Simulation summary

We ran PBEsol on perovskite barium zirconium trisulfide (space group Pnma) and found that its formation energy is -1.91 eV/atom. We ran PBEsol on Lu4Ti3O12 (lutetium titanium oxide) (space group R-3) and found that its formation energy is -3.40 eV/atom. When D019 Ti3Sn (space group P6_3/mmc) is calculated with optB88-vdW, the formation energy is -0.29 eV/atom. We ran LDA on rock-salt SiC (space group Fm-3m) and found that its formation energy is 0.46 eV/atom. As measured, SiC (β, cubic, F-43m) has a formation enthalpy of -65.3 kJ/mol (298 K). We ran PBE on HfNb2V3N6 (hafnium niobium vanadium nitride) (space group P3m1) and found that its formation energy is -1.11 eV/atom. When Hg2SnS2Te (space group Imm2) is calculated with LAK (remark: doubtful: it includes the strain energy of another functional's geometry), the formation energy is 0.01 eV/atom. We ran LDA on HfTi2TaN4 (hafnium titanium tantalum nitride) (space group P3m1) (remark: doubtful: it includes the strain energy of another functional's geometry) and found that its formation energy is -1.96 eV/atom. When ordered NaMg0.5Cd0.5 (space group P6_3/mmc) is calculated with PET-MAD-S 1.6 (machine-learned potential), the formation energy is 0.01 eV/atom.